{"formula": "hexagonal RbAs4N3O6", "sg": "P6/mmm", "case": "lattice parameters set to KAs4N3O6 values", "xc": "DD-r2SCANH", "optical absorption threshold at 10 per micron [eV]": 6.126, "reflectance at 589 nm [%]": 8.780, "refractive index at 589 nm": 1.842, "Im(ñ) at 589 nm": 0.000, "refractive index at 193 nm": 2.436, "Im(ñ) at 193 nm": 0.619}